Crystal  Space group  System  Method  Remark  Result
VO2  P-1  (100) surface, 9.2 Å film  DFT-r2SCAN  -  ⟨dNN⟩ 1.741 angstrom; film thickness measured between the outermost atomic centers 6.620 angstrom; shortest nearest-neighbor distance 1.679 angstrom
Au₂CuZn₄  R3̄m  (0001) surface, slab thickness = 20.4 Å  DFT-r2SCAN  -  ⟨dNN⟩ 2.562 angstrom; film thickness measured between the outermost atomic centers 18.51 angstrom; shortest nearest-neighbor distance 2.493 angstrom
orthorhombic copper germanate  -  two-dimensional structure, 1-layer  rVV10  not the ground state  ⟨dNN⟩ 1.826 angstrom; thickness t measured between outermost atomic centres 6.456 angstrom; lattice parameter a 2.973 angstrom; unit-cell parameter b 7.650 angstrom
VCu₂  P6/mmm  (101̄0) surface, slab thickness = 7.2 Å  DFT-r2SCAN  -  ⟨dNN⟩ 2.390 angstrom; film thickness measured between the outermost atomic centers 5.973 angstrom; shortest nearest-neighbor distance 2.385 angstrom